Computed values

r2SCAN predicts that D024 HfPt3 (space group P63/mmc) has a lattice parameter a of 5.666 Å and a cell length c of 9.260 Å. Measurements on HfPt3 (P63/mmc) find a = 5.636, c = 9.208 Å (DO24).

PBEsol on rescaled r²SCAN geometries gives a free-standing 1.71 nm thick (100) film of Rh (space group Fm-3m) (9 atomic layers) a Fermi-level DOS per atom of 1.33 states/(eV atom).

r²SCAN+rVV10 predicts that HfI4 adsorbed on a-Ta2O5 with a surface OH coverage of 4.7 per nm² (1.27 nm² cell) (remark: includes a surface proton's move; one patch of a glass that a learned potential made; the slab has a lower form) has a closest approach of the molecule's Hf to any surface O atom of 1.88 Å, an adsorption-induced elongation of the molecule's longest-stretched Hf-I bond of 11 % and a net Bader charge of the adsorbed molecule of -0.12 e.

r2SCAN predicts that an interstitial O atom at the Ti(0001)/CoSi2(111) coincidence interface with Si termination on the CoSi2 side (most stable interstitial site, one solute atom per 0.86 nm², matched at 7:12 surface cells, rotated by 10.9°, Ti strained by -2.2% and -2.2%) (remark: not checked against measurements; an idealized interface, with no sites tried inside the Ti; the partner has distorted; the host has moments that may be an artifact; the interface was relaxed in a higher electronic state) has a segregation energy from the CoSi2 lattice interior, interstitial reference site (negative = stable segregation) of -4.91 eV.

r²SCAN ΔSCF predicts that an In atom (neighbours O at 2.07, 2.09, 2.14, 2.18 and 2.28 Å; nearest metal Ga at 2.88 Å; 2.44 Å from the defect) at interstitial H (charge +1; as a hydroxyl; nearest metals Zn at 2.4 Å, Ga at 2.4 Å, In at 2.4 Å, Ga at 2.8 Å and In at 2.8 Å) in a-In–Ga–Zn–O with cation ratio In:Ga:Zn = 1:2:1 (remark: not checked against measurements; a learned potential made the glass; without the cell's charged background, about 0.2 eV higher per unit of positive charge) has an indium 3d core-level binding energy minus its mean value in the film without defects of 0.42 eV.

ωB97X-D3(BJ) gives gaseous AsF2Cl⁺ (doublet, cation of: chlorodifluoroarsine) a charge on the As atom from Hirshfeld population analysis (HPA) of 0.86 e, a Hirshfeld charge on each F atom of -0.04 e, a charge on the Cl atom from Hirshfeld population analysis (HPA) of 0.23 e, a Hirshfeld atomic spin population of arsenic of 0.52, a Hirshfeld spin population on each F atom of 0.11 and a Hirshfeld atomic spin population of chlorine of 0.26.

r²SCAN with HSE06 band edges predicts that Au_{Ti} in rutile TiO2 has a ZPL energy for electron capture by the +1 charge state of 1.71 eV, a Franck–Condon shift for electron capture at charge +1 of 0.79 eV, a mean energy of the phonons coupled to electron capture by a center of charge +1 of 76 meV, a HR factor S, lower limit (e⁻ capture, charge state +1) of 10.4, a classical activation energy for non-radiative electron capture by a centre of charge +1 of 0.27 eV and a luminescence band width at 300 K for capture of an electron by the defect with charge +1 of 0.61 eV.

rev-vdW-DF2//r²SCAN+rVV10 predicts that the reaction HF(g) → HF(surface, split or whole) on clean (110) surface of GaAs following HF adsorption to a coverage of 8.9 molecules/nm² (1.35 nm² cell) (remark: r2SCAN+rVV10 missed its lab check on metals) has an average reaction energy from zero to this coverage of -0.69 eV and an incremental reaction energy, averaged from 6.7 per nm² up to this coverage of -0.58 eV.

B2GP-PLYP-D3(BJ)//ωB97X-D3(BJ) gives gaseous InH2(NHtBu) (name: (tert-butylamido)dihydridoindium) (remark: not checked against measurements) an ionisation energy (vertical) of 8.22 eV, an adiabatic ionization energy of 7.65 eV, an EA_adiab of 0.33 eV and a vertical detachment energy of the anion of 1.07 eV.

r²SCAN with a full core hole predicts that an O atom (of a hydroxyl; neighbours Ga at 1.88 Å (which has 4 O), Zn at 2.09 Å (4 O), Zn at 2.12 Å (5 O); H at 0.976 Å; 0.98 Å from the defect) at interstitial H (charge +1; as a hydroxyl; nearest metals Ga at 2.3 Å, Zn at 2.6 Å, Zn at 2.7 Å, Ga at 2.9 Å and In at 3.1 Å) in a-InGaZnO4 at a low density of 5.53 g/cm³ (remark: such values missed their lab check; a learned potential made the glass) has an O K-edge absorption onset shift relative to the same atom without the defect of 2.37 eV and an O K-edge XANES centroid shift (same atom, with defect minus without) of 0.80 eV.

rev-vdW-DF2 predicts that the Mo(100) slab with a single Ti-for-Mo substitution at 3.0 Å depth has a Ti height above the topmost atoms of the clean surface of -3.03 Å, an off-site relaxation distance of titanium of 0.01 Å, a closest titanium–molybdenum contact distance of 2.73 Å, a Ti Bader charge of 1.07 e and a greatest distance moved by a host atom of 0.03 Å.

r²SCAN-D4//ωB97X-D3(BJ) predicts that gaseous ZrCpMe (name: (cyclopentadienyl)(methyl)zirconium) (remark: not checked against measurements; a ground state's spin is unsure) has an EA_adiab of 0.59 eV and a vertical detachment energy of the anion of 0.61 eV.